Simulation summary

Formula, Space group, Case, Functional, Remark, Result
"Si(100)-(2×1), with one Cl on each dimer atom", -, "etch step Cl(g) → Cl (on the site's own Si), with the surface's Ge-Si parted (the first reaction of Cl• near the Si-Si back bond of (*Ge)(*Si)SiCl2; once the site has reacted with 1 Cl2; Ge in place of one of the site's Si neighbours), 1.18 nm² cell", HSE06-D3(BJ)//r2SCAN+rVV10 with a ωB97M-V cluster correction, r2SCAN+rVV10 missed its lab check on barriers; another bond may react more easily; includes the strain of a crowded layer; its electronic state is in doubt; semilocal DFT tends to lower or remove radicals' barriers; without the halogen atom's spin-orbit coupling, E_TS (relative to separated reactants) -0.12 eV
monoclinic HfO2, P21/c, "C on O's site next to Mg on Hf's site, charge -1, spin 1/2, on the O site with 3 Hf at a mean 2.08 Å, about C1 symmetry, nucleus: Hf with 6 O at 1.98 to 2.32 Å and 1 C at 2.47 Å, 2.47 Å from the atom with the most spin", DFT-HSE06, this charge is never the stable one; the isotropic part lacks core polarization, isotropic hyperfine coupling constant of ¹⁷⁷Hf 56.3 MHz; ¹⁷⁷Hf anisotropic hyperfine parameter b (A∥ = a + 2b) 4.62 MHz
"hydroxylated α-Al2O3(0001), with 15.3 bridging OH per nm²", -, "Zr atom (in ClZr; bonded to Cl, and to 3 O of the surface) of the adsorbed product of the step O-H* + (O)2ZrCl2* → (O)3ZrCl* + HCl (earlier: ZrCl4 binds at O-H and loses Cl as HCl, then the grafted group loses Cl as HCl to another O-H), coverage 0.73 per nm²", PBEsol ΔSCF on r2SCAN+rVV10 geometries, "its lab check passed, but had no case like this; its calibration, in a metal, may not carry over; the product may have lower forms; less sure for a transition metal in a compound", binding energy E_b of the zirconium 3d5/2 level with respect to the vacuum level of the surface without adsorbates (calibrated to one measured line) 185.13 eV
Pd segregant at the coincidence interface between Mo(110) and β-Si3N4(0001), -, "A = 1.05 nm² per solute, coincidence lattice of 15:2 surface meshes, azimuthal rotation 19.5°, Si3N4 strained by 3.6% and 1.5%", RPBE, "not checked against measurements; an idealized interface, with no sites tried inside the Si3N4", "E_seg,min (from a bulk Mo substitutional site, negative if bound) -1.58 eV"
"H-covered NbN(100) at a coverage of 2.6 H atoms/nm², starting from the clean surface", -, surface area of 0.78 nm² per cell, r2SCAN+rVV10, -, "q_Nb from Bader analysis before modification, averaged over surface Nb that will bond to 1 added H 1.81 e; post-modification mean Bader charge of surface Nb bound to 1 added H 1.92 e; average initial length of the Nb–N back bonds left unbroken by the modification, for surface Nb atoms that bond to 1 added H 2.190 Å; average backbond length to N after the modification for surface Nb bound to 1 of the added H (intact backbonds only) 2.235 Å"
atomic H adsorbed on Rh(211) precovered with 10.1 H per nm², -, 1.78 nm² cell, rev-vdW-DF2, -, "total net Bader charge summed over the adsorbate atoms -0.15 e; work function change upon adsorption, ΔΦ 0.00 eV; maximum harmonic vibrational wavenumber of the adsorbate 1323 cm⁻¹"
gas-phase proton-transfer reaction Ga(CH3)2Cl + HCl → Ga(CH3)Cl2 + CH4, -, -, transition-state theory with Eckart tunneling on ωB97M-V//ωB97X-D3(BJ), this method missed its lab check on rates, common logarithm of the limiting high-pressure reaction probability per collision at 100 °C -9.7; common logarithm of the limiting high-pressure reaction probability per collision at 200 °C -8.5; common logarithm of the limiting high-pressure reaction probability per collision at 300 °C -7.6; common logarithm of the limiting high-pressure reaction probability per collision at 400 °C -7.0
zinc-blende AsGa, -, "Si_{As}–Sn_{Ga} pair, charge 0, C3v symmetry, local vibrational mode: the highest of 2, 2-fold degenerate", DFT-r2SCAN, -, "fractional contribution of the defect's silicon atom to the kinetic energy of the mode 0.79; squared amplitude of the normalized mass-weighted eigenvector on a Ga atom 2.37 Å from the defect Si, largest of 3 such values 0.07; kinetic energy fraction of the mode localized on the 2nd largest contributor of the 3 Ga neighbors at 2.37 Å from the defect Si 0.07; fraction of the mode's kinetic energy on a Ga atom 2.37 Å from the defect's Si atom (3rd largest fraction among 3 such atoms) 0.07"
"O-adsorbed Ag(111) (θ = 6.9 O/nm², initially adsorbate-free surface)", -, "reaction H2O(g) → O(surface) + H2(g), surface area of 0.86 nm² per cell", r2SCAN+rVV10, "this method missed its lab check; a rebuilt layer, which a real surface needn't reach", mean differential reaction energy over the range from zero to this coverage 1.89 eV
a-Ga2O3, -, "Ga atom (neighbours O at 1.82, 1.82, 1.85, 2.10 and 2.19 Å; nearest metal Ga at 2.94 Å; 2.52 Å from the defect) at interstitial H (charge +1; as a hydroxyl; nearest metals Ga at 2.5 Å, Ga at 2.5 Å, Ga at 2.6 Å, Ga at 2.8 Å and Ga at 2.8 Å)", LAK on r2SCAN geometries, such values missed their lab check; a learned potential made the glass, ⁷¹Ga NMR quadrupolar coupling parameter C_Q 29.9 MHz; asymmetry η_Q of the quadrupole coupling tensor 0.55
wurtzite GaN co-doped with Sr (16.7% of cation sites) and Ge (16.7% of cation sites), -, "zero external stress, single Ga32Sr8Ge8N48 SQS cell, lowest-lying free (unconstrained) switching path found, 48-f.u. cell", HSE06 on r2SCAN+rVV10 geometries, -, calculated VBM–CBM gap (at the transition state) 1.72 eV
diffusion of the pair of substitutional P and a vacancy on Cu sites along the Σ5 (310)[001] symmetric tilt grain boundary in θ-CuAl2, -, -, RPBE, not checked against measurements; a path might leave an antisite behind; a lower path may exist, "migration barrier along [1-30] 2.08 eV; lowest activation energy for migration along the boundary minus that in the bulk 0.07 eV; migration barrier in the easiest direction minus the bulk's, plus the segregation energy -0.49 eV"
Sc in place of one Ru atom 0.7 Å below the Ru(10-10) surface, -, -, RPBE on rescaled rev-vdW-DF2 geometries, the same calculation in rev-vdW-DF2 missed its lab check on pure metals, "substitution energy of Sc for Ru relative to bulk Sc and bulk Ru -1.24 eV; solute segregation energy (zero at the corresponding site 4.6 Å deep, negative where this site is more stable) -1.01 eV"
Ga interstitial in a-Ru46W28N26, -, "inserted into the largest voids, then relaxed, average over sites", PBEsol on r2SCAN geometries, "the same calculation in r2SCAN missed its lab check; a learned potential made the glass; the glass settled further at some sites; an estimate, as the glass settled further at some sites; single hops understate the barrier to diffusion", "insertion energy at the transition state of the easiest hop, with respect to bulk Ga 1.15 eV"
a-GaZnO (Ga:Zn = 1:1), -, "10 O atoms (those within 4 Å of the defect) at interstitial H (charge -1; as H on metal; nearest metals Zn at 1.7 Å, Ga at 1.8 Å, Zn at 2.6 Å, Ga at 2.7 Å and Zn at 2.7 Å)", DFT-r2SCAN, "not checked against measurements; a learned potential made the glass; usually not the lowest form at this charge; without the cell's charged background, about 0.2 eV higher per unit of positive charge", "mean O 1s binding energy shift in the initial-state approximation, relative to the same atoms without the defect -0.29 eV"
cubic O3Y2, #206, "Al_{Y}–N_{O} pair, lowest-energy configuration for each charge state", DFT-r2SCAN, the supercell may bias an open shell's anisotropy; not checked against measurements, "minimum dE_f/dε over defect orientations for biaxial tensile strain in the (001) plane, q = +2, E_F at the VBM -8 meV/%; maximum dE_f/dε over defect orientations for biaxial tensile strain in the (001) plane, q = +2, E_F at the VBM 77 meV/%; strain sensitivity of the defect formation energy under [110] uniaxial tensile stress, signed minimum over orientations (q = +2, Fermi level at VBM) -43 meV/%; maximum strain derivative of the defect formation energy over orientations, uniaxial tension along [110], charge state +2, Fermi level at the VBM 105 meV/%"
Ir, #225, "triangular 6-atom Ir islands on the (111) surface, one enclosed by square-microfacet (A) steps and the other by triangular-microfacet (B) steps, both one atom high on bulk lattice sites, without reconstruction, 6×6 slab supercell", RPBE on rescaled PBEsol geometries, not checked against measurements; includes the corners and the periodic images, energy of the A-step island relative to the B-step island 534 meV; energy difference between A-step and B-step islands (E_A − E_B) per atomic spacing of perimeter 51.4 meV
4H-CSi, #186, "substitutional sulfur on the carbon site neighboring substitutional vanadium on the silicon site, 4H polytype, charge +1, spin 1, on the quasi-cubic site of C and the quasi-cubic site of Si, about C3v symmetry, nucleus: C with 4 Si at 1.93 to 1.95 Å and 1 V at 2.48 Å, 2.48 Å from the atom with the most spin", DFT-HSE06, -, isotropic ¹³C hyperfine coupling constant -2.91 MHz; dipolar ¹³C hyperfine coupling constant T (A∥ = a_iso + 2T) 0.28 MHz; net spin within the atom's Voronoi cell 0.016 electrons; s-orbital spin population in the atom's PAW sphere -0.001 electrons; p-orbital spin population in the atom's PAW sphere 0.005 electrons
"hydroxylated α-cristobalite SiO2(101) (single silanols, 4.9 OH/nm²)", -, "band of the skeletal bend at C bonded to three C and N (mixed with the skeletal bend at Mo bonded to three N and O; rock of CH3 bonded to C; one mode per cell) at the reacting site after the step O-H* + Mo(NtBu)2(NMe2)2 → O-Mo(NtBu)2(NMe2)* + HNMe2, in-plane cell area of 1.6 nm²", rev-vdW-DF2, such values missed their lab check in r2SCAN+rVV10; the product may have lower forms, harmonic normal-mode frequency 454 cm⁻¹
a-InGaZnO (In:Ga:Zn = 5:1:3), -, "O atom (bonded to 1 In, 1 Ga and 1 Zn; to 1 In and 2 Zn without the defect; 1.63 Å from the defect) at interstitial H (charge -1; as a hydroxyl; nearest metals Zn at 2.3 Å, In at 2.6 Å, Ga at 2.8 Å, In at 2.9 Å and Zn at 3.0 Å)", DFT-r2SCAN, "not checked against measurements; a learned potential made the glass; it may ionize in a larger cell; metals trap two of the electrons, and in HSE06 such forms are almost never as stable as charge +1; without the cell's charged background, about 0.2 eV higher per unit of positive charge; with the core hole its sign may differ", "initial-state chemical shift of the O 1s binding energy from its mean in the defect-free film -0.43 eV; O 1s binding energy shift without final-state effects, relative to the same atom in the absence of the defect -0.44 eV"
"O-terminated TiN(111) (1 ML of O on the sites of the next N layer, with H on one third of the O atoms)", -, "F atom (in CHF2; bonded to C; accepting an H bond from O; one of 2 alike) of reacted CF2 (turned into CHF2 (with H from the slab, on O)), at a coverage of 1.08/nm²", PBEsol ΔSCF on r2SCAN+rVV10 geometries, "its lab check passed, but had no case like this; an idealized termination; other products may be lower; the hole is probably overscreened in this small cell", "E_B(F 1s) (E_F = 0, calibrated to one experimental line) 687.87 eV"
gaseous AsCl2(SMe), -, name: dichloro(methanethiolato)arsine, binary-encounter-Bethe (BEB) theory on G0W0 levels//ωB97X-D3(BJ), not checked against measurements, ionization rate constant K_iz for Maxwellian electrons at T_e = 2 eV 4.9e-16 m³/s; ionization rate constant K_iz for Maxwellian electrons at T_e = 3 eV 4.1e-15 m³/s; ionization rate constant K_iz for Maxwellian electrons at T_e = 5 eV 2.7e-14 m³/s; ionization rate constant K_iz for Maxwellian electrons at T_e = 10 eV 1.3e-13 m³/s
elementary step SiH2I2* → SiHI2* + H* on NbSi2(10-12) (Si termination) with CH3 pre-adsorbed at 7.8 per nm², -, in-plane cell area 1.53 nm², rev-vdW-DF2, "not checked against measurements; the surface itself rearranges; an adsorbed state may be short-lived; it may split as it lands; the layer rearranges into a higher form than its reference, and a lower one may exist; an adsorbate has partly split; may include a further rebuilding of the surface", reaction energy at infinite separation of the adsorbed species -0.53 eV
cubic BN, -, "vacancy-mediated oxygen diffusion on the nitrogen sublattice, path: the lowest for long-range travel, charge +2", DFT-r2SCAN, the pair may not be bound; not checked against measurements, barrier height for migration 6.91 eV